## the reaction RuCl(CO)* → RuCl* + CO* on Ru(0001)
RPBE//rev-vdW-DF2 results
activation barrier from the adsorbed reactant: 0.53 eV

## elementary step *HF → *F + *H on Mo(321)
optB88-vdW//rev-vdW-DF2 results
remark: the same calculation in rev-vdW-DF2 missed its lab check
activation barrier from the adsorbed reactant: 0.12 eV
energy of the transition state relative to the gas-phase reactant: -0.44 eV

## CH₃C(CH)NH* → CH₃C(CH)N* + H* on the Si-terminated CoSi₂(111) surface
optB88-vdW//rev-vdW-DF2 results
remark: the same calculation in rev-vdW-DF2 missed its lab check
activation barrier from the adsorbed reactant: 1.20 eV

## the reaction Ir(cyclo[CH2CHCHCHCHCH])* → Ir* + cyclo[CH2CHCHCHCHCH]* on Ir(211)
RPBE//rev-vdW-DF2 results
remark: a lower path, on which other bonds change too, may exist
activation barrier from the adsorbed reactant: 1.07 eV

## the reaction RhCp(CO)2* → RhCp(CO)* + CO* on Rh(111) precovered with 5.1 H per nm², 1.57 nm² cell
optB88-vdW//rev-vdW-DF2 results
remark: the same calculation in rev-vdW-DF2 missed its lab check on clean surfaces' barriers
activation barrier from the adsorbed reactant: 0.08 eV
energy of the transition state relative to the gas-phase reactant: -3.05 eV
energy of the transition state less that on the clean surface, both relative to the gas: 0.08 eV

## SiH₂F₂* dissociation to SiHF₂* + H* at the (110) surface of tungsten
r2SCAN+rVV10//rev-vdW-DF2 results
remark: the same calculation in rev-vdW-DF2 missed its lab check; it probably has a faster way to split
activation barrier from the adsorbed reactant: 0.04 eV
energy of the transition state relative to the gas-phase reactant: -2.68 eV

## CH₂CNCH₂* decomposition to CH₂CN* + CH₂* on an Si-terminated IrSi(011) slab with axes labelled so that b < a < c
rev-vdW-DF2 results
remark: this method missed its lab check
activation barrier from the adsorbed reactant: 0.91 eV